{"formula": "HfO2 (amorphous, bare surface)", "case": "surface Hf atom (bonded to 5 O; 0.8 Å below the surface's top heavy atom)", "xc": "r2SCAN ΔSCF on r2SCAN+rVV10 geometries", "remark": "its lab check passed, but had no case like this; one small patch, and a learned potential made the glass; less sure for a transition metal in a compound", "core-level Hf 4f7/2 binding-energy shift (relative to the substrate's own line) [eV]": -0.46, "initial-state part of the Hf 4f7/2 shift (relative to the substrate's own line) [eV]": -0.67, "final-state (screening) part of the Hf 4f7/2 shift (relative to the substrate's own line) [eV]": 0.21}
{"formula": "β-Si3N4(0001) with 6.0 NH2 and 6.0 NH per nm²", "case": "Hf atom (in C13H17HfO; bonded to O and 10 C, and to N of the surface) of the adsorbed product of the step N-H* + Hf(MeCp)2Me(OMe) → N-Hf(MeCp)2(OMe)* + CH4, coverage 0.67 per nm²", "xc": "PBEsol ΔSCF on r2SCAN+rVV10 geometries", "remark": "not checked against measurements; the product may have lower forms; less sure for a transition metal in a compound", "core-level Hf 4f7/2 binding-energy shift (relative to Hf bonded to O and 11 C in gaseous Hf(MeCp)2Me(OMe)) [eV]": -0.65}
{"formula": "α-cristobalite SiO2(101) with 4.9 single silanols per nm²", "case": "Hf atom (in C6H17HfN2O2; bonded to 2 N and 2 O, and to 2 O of the surface) of the adsorbed product of the step O-Hf(NEtMe)3* + H2O2 → O-Hf(NEtMe)2(OOH)* + HNEtMe (earlier: Hf(NEtMe)4 binds at O-H and loses NEtMe as HNEtMe), coverage 0.61 per nm²", "xc": "PBEsol ΔSCF on r2SCAN+rVV10 geometries", "remark": "not checked against measurements; the product may have lower forms; less sure for a transition metal in a compound", "core-level Hf 4f7/2 binding-energy shift (relative to Hf bonded to 4 N in gaseous Hf(NEtMe)4) [eV]": 1.01}
{"formula": "adsorbate-free W(110)", "case": "Hf atom (bonded to 4 N) of intact adsorbed Hf(NMe2)4, at a coverage of 0.88/nm²", "xc": "RPBE ΔSCF on r2SCAN+rVV10 geometries", "remark": "not checked against measurements; at best metastable, as a reacted form is lower; less sure for a transition metal in a compound", "core-level Hf 4f7/2 binding-energy shift (relative to Hf bonded to 4 N in gaseous Hf(NMe2)4, after adding the adsorbate-free surface's work function) [eV]": -0.39}